Calculated properties

Crystal & Symmetry & Case & Theory & Remark & Result \\
\hline
TiSi2 (titanium silicide) & Fddd & beryllium-for-titanium substitution & optB86b-vdW on r2SCAN geometries & not checked against measurements & Be impurity formation energy, referenced to bulk Be and bulk Ti 3.77 eV \\
amorphous In-Ga-Zn-O (In:Ga:Zn = 1:2:1) & - & Ga atom (with a share of the trapped electrons; neighbours O at 1.85, 1.92 and 1.97 Å; nearest metal Zn at 2.44 Å; 1.44 Å from the defect) at an O vacancy with one H 2.4 Å away (charge -1; as H on metal; the missing O was bonded to 3 Ga; the metals nearest to the vacant site are Ga at 1.4 Å, Zn at 2.0 Å, Ga at 2.3 Å, Zn at 3.0 Å and Ga at 3.2 Å) & HSE06 ΔSCF on r2SCAN geometries & not checked against measurements; a learned potential made the glass; metals trap two of the electrons, and in HSE06 such forms are almost never as stable as charge +1; without the cell's charged background, about 0.2 eV higher per unit of positive charge & ΔEB(Ga 2p) with respect to the pristine-film Ga average -0.63 eV \\
near-interface Ga vacancy, Al2O3 on (110) In0.5Ga0.5As & - & site 5.0 Å inside In0.5Ga0.5As from interface 1, where the upper (110) face of In0.5Ga0.5As meets Al2O3, with 4 As nearest neighbours & TASK & one site in one model; a metastable level in HSE06; the defect moves or rebonds away from this site; not converged with the cell's size; the same calculation in HSE06 missed its lab check & Fermi level position above the In0.5Ga0.5As VBM where the stable charge state changes between +1 and 0 0.53 eV; Fermi level position above the In0.5Ga0.5As VBM where the stable charge state changes between 0 and -1 0.34 eV \\
isolated Fe adatom on single-layer MoSe2 & - & - & transition-state theory on PBEsol with r2SCAN+rVV10's prefactor & the same calculation in r2SCAN+rVV10 missed its lab check on barriers & k_hop per path along the easiest direction (T = 25 °C) 0.0036 s⁻¹; k_hop per path along the easiest direction (T = 100 °C) 5.2 s⁻¹; k_hop per path along the easiest direction (T = 250 °C) 20000 s⁻¹; k_hop per path along the easiest direction (T = 400 °C) 2e+06 s⁻¹ \\
FeCl2(10-14) facet & - & reaction Fe* + 2 Cl* + TMEDA(g) → Fe vacancy + FeCl2(TMEDA)(g) (TMEDA = tetramethylethylenediamine) at a top Fe atom (originally bonded to 5 Cl), surface unit cell of 1.50 nm² & HSE06-D3(BJ)//r2SCAN+rVV10 & not checked against measurements; includes a rearrangement of the surface; the vacancy's form may be peculiar to r2SCAN+rVV10 & energy of the overall reaction per atom removed 1.37 eV \\
B incorporated in place of trivalent Ge (bonded to three Ge) near the interface of the HfO2/Ge(001) stack & - & 0.6 Å from the bottom HfO2/Ge(001) interface (interface 2), on the Ge side & HSE06 & one site in one model & net spin moment, q = -2 0.00 μ_B; B–Ge bond length, the shortest bond of the B atom, in charge state -2 2.020 Å; IAO partial charge on B (charge state -2) -0.79 e \\
the reaction NH3* → NH2* + H* on Ru(10-15) precovered with 1.8 acac per nm² & - & 1.69 nm² cell, acac: acetylacetonate & harmonic transition-state theory on RPBE//rev-vdW-DF2 & any barrier to entering the layer is left out & log10 of the reactive sticking coefficient at 300 °C, neglecting site blocking by the layer -5.9 \\
the gas-phase dissociation Htriaz → triaz + H & - & parent molecule: 1,3-diisopropyltriazene, triaz: the neutral radical of the 1,3-diisopropyltriazenido ligand & CCSD(T)//ωB97X-D3(BJ) & not checked against measurements & dissociation energy at 0 K 3.90 eV \\
COOH adsorbed on N(CH3)2-precovered Mo(110) with 2.7 N(CH3)2 per nm² & - & 1.12 nm² surface supercell & rev-vdW-DF2 & - & nearest-neighbour O_ads–Mo_surf distance 2.20 Å; nearest-neighbour C_ads–Mo_surf distance 2.10 Å; maximum O–C bond distance in the adsorbate 1.37 Å; intra-adsorbate O–H bond length 0.98 Å \\
the reaction cyclo[CH2CH2CH2CH2CH2CH2]* → cyclo[CH2CH2CH2CH2CH2CH]* + H* on Si/Ti-terminated Ti5Si3(0001) & - & - & harmonic transition-state theory on optB88-vdW//rev-vdW-DF2 & the same calculation in rev-vdW-DF2 missed its lab check on barriers; the program warned about an electronic state & log10(k1/s⁻¹), forward step, T = 200 °C 6.8; log10(k1/s⁻¹), forward step, T = 300 °C 7.7; log10(k1/s⁻¹), forward step, T = 400 °C 8.4; log10 of the reverse reaction rate per site in s⁻¹ at unit coverages and 300 °C -5.2; log10 of the reactive uptake coefficient per gas-surface collision at T = 300 °C -1.1 \\
Cl-covered Ge(001)-2×1 & - & reaction P(SiH3)3(g) + Cl* → P(SiH3)2* + SiH3Cl(g) (exchange with a surface group; the two bonds swap partners) at a surface Ge atom, 2.56 nm² cell & ωB97M-V//r2SCAN+rVV10 with a CCSD(T) cluster correction & not checked against measurements; includes a rearrangement after desorption & overall activation energy, largest rise from any state to a later one, with desorption included 0.55 eV \\
GaP:Cd (F-43m, N_Cd = 3.9×10²⁰ cm⁻³, 1.56% of Ga sites) & - & neutral dopants in a periodic supercell, undoped r2SCAN lattice parameters, without SOC & TASK on r2SCAN geometries & the same calculation in HSE06 missed its lab check & calculated band-gap change ΔEg for jellium hole doping of the pure host to the same carrier concentration 0.012 eV; optical effective mass of the undoped host with the same number of holes in a jellium background 0.424 m_0; unscreened free-carrier plasma energy of the dopant-free host under p-type jellium doping to the same carrier concentration 1.12 eV \\
monoclinic HfO2 & - & tin-for-hafnium substitution paired with a tin-for-hafnium substitution, most favourable atomic arrangement for each defect charge & HSE06 & the supercell may bias an open shell's anisotropy; not checked against measurements & ΔEf (q = +1, EF = E_VBM) at a hydrostatic volume change ΔV/V0 = -1.5% 21 meV; ΔEf (q = +1, EF = E_VBM) at a hydrostatic volume change ΔV/V0 = +1.5% -40 meV; E_form(ε_biax = -2%) − E_form(ε_biax = 0), (001) plane, q = +1, EF = EV -168 meV; E_form(ε_biax = +2%) − E_form(ε_biax = 0), (001) plane, q = +1, EF = EV 43 meV; ΔE^f (q = +1, EF = Ev, σ ∥ [100], ε = -1%) -5 meV; ΔE^f (q = +1, EF = Ev, σ ∥ [100], ε = +1%) 1 meV \\
a Ge vacancy near the interface of SiO2 on Ge(001) & - & 7.7 Å into the Ge from interface 1, at a site bonded to 4 Ge & HISS & one site in one model; not converged with the cell's size; the same calculation in HSE06 missed its lab check & trap energy ET − EV for the 0/-1 transition, referenced to the Ge valence band 0.12 eV; trap energy ET − EV for the -1/-2 transition, referenced to the Ge valence band 0.43 eV; trap energy ET − EV for the -2/-3 transition, referenced to the Ge valence band 0.80 eV \\
(0001)-oriented α-Al2O3 with its surface hydroxylated to 15.3 bridging OH per nm² & - & surface O atom (bonded to H and 2 Al, and to Zr of the adsorbate; donating an H bond to O; 0.1 Å above the adsorbate-free surface's top heavy atom) beside the adsorbed product of the step O-H* + Zr(NEtMe)4 → O-Zr(NEtMe)3* + HNEtMe, surface coverage 0.73 nm⁻² & r2SCAN+rVV10 & the product may have lower forms & interatomic distance between bonded O and H atoms 0.97 Å; shortest O–Al bond 1.89 Å; longest O–Al bond length 1.99 Å; O–Zr bond length to the adsorbate 2.40 Å; H-to-acceptor separation in the H bond donated to oxygen 1.87 Å \\
interstitial gallium near the interface between amorphous Al2O3 and the underlying amorphous InGa3Zn2O8 & - & 1.8 Å into the amorphous InGa3Zn2O8 from interface 1, bonded to 4 O at charge +3, bonded to 3 O + 1 Zn at charge +1, Fermi level at the VBM of amorphous InGa3Zn2O8, against α-Ga & r2SCAN & one site in one model; not converged with the cell's size; not checked against measurements & defect formation energy in charge state +2 -3.08 eV \\
an extra Pb atom in hydrogenated amorphous silicon nitride (SiN:H) with 20% H & - & charge +1, mean over cells' lowest sites & r2SCAN & the glass is a bond-switching model; the guest binds to a flaw of the glass in some cells & atoms-in-molecules (AIM) charge on Pb 0.82 e; total spin magnetic moment 1 μ_B \\
hydroxylated rutile SnO2(110) slab, 4.7 terminal OH and 4.7 μ-OH per nm² & - & Cl atom (in Cl3Ti; bonded to Ti; accepting 2 H bonds from O) of the adsorbed product of the step O-H* + TiCl4 → O-TiCl3* + HCl, surface coverage 0.78 nm⁻² & r2SCAN ΔSCF on r2SCAN+rVV10 geometries & not checked against measurements; the product may have lower forms & ΔBE(Cl 2p3/2) vs. Cl bonded to Ti in TiCl4(g) -2.28 eV; initial-state component of the Cl 2p3/2 binding energy shift with respect to Cl bound to Ti in gaseous TiCl4 -1.34 eV; final-state contribution to the Cl 2p3/2 core-level shift relative to Cl bonded to Ti in gas-phase TiCl4 -0.94 eV \\
freestanding ZrO2 membrane with (001) faces and 6 cation layers, derived from the polar oIII polymorph (Pca2_1) & - & polar axis along c, 1×2 supercell (53 Å²) with 2 OH⁻ adsorbed on the positive surface and 2 H⁺ on the negative surface, 2 Nd substituting for Zr and 1 oxygen vacancy, dopants in the outermost cation layer of the positive polar surface & r2SCAN+rVV10 & this method missed its lab check; includes a lasting rearrangement of the host; includes a rearrangement of a face with the dopants in the middle & Nd segregation energy relative to the central layer of the film, negative for favorable segregation -0.583 eV per Nd \\
amorphous In-Ga-Zn-O (In:Ga:Zn = 4:1:1) & - & O atom (bonded to 1 In, 1 Ga and 1 Zn at 1.83 to 2.12 Å), quenched, defect-free, sample ID 7 & r2SCAN with semicore states & such values missed their lab check; a learned potential made the glass & ¹⁷O quadrupolar coupling constant C_Q 2.96 MHz \\
the reaction SiI3N(C(CH3)(NCH3))(CH3)* → SiI2N(C(CH3)(NCH3))(CH3)* + I* on Co/Si-terminated CoSi2(110) & - & - & r2SCAN+rVV10//rev-vdW-DF2 & the same calculation in rev-vdW-DF2 missed its lab check; the saddle has no imaginary mode on a rigid slab; DFT didn't follow the whole path & transition-state energy relative to the gas-phase reactant -1.22 eV \\
reaction HMe-amd* → Me-amd* + H* on Al-terminated Ni2Al3(10-11) & - & HMe-amd: N,N'-dimethylacetamidine, Me-amd: N,N'-dimethylacetamidinate & rev-vdW-DF2 & this method missed its lab check & activation energy from the adsorbed reactant 1.05 eV; transition-state energy relative to the gas-phase reactant -1.56 eV \\
amorphous In-Ga-Zn-O (In:Ga:Zn = 1:3:2) & - & Zn atom (bonded to 4 O at 1.94 to 2.15 Å), quenched, defect-free, sample ID 8 & r2SCAN with semicore states & such values missed their lab check; a learned potential made the glass & ⁶⁷Zn NMR quadrupolar coupling parameter C_Q 23.8 MHz \\
gaseous BH2(OEt) & - & name: ethoxyborane & binary-encounter-Bethe (BEB) theory on G0W0 levels//ωB97X-D3(BJ) & this method missed its lab check & maximum total electron ionization cross section σ_max 9.82 Å² \\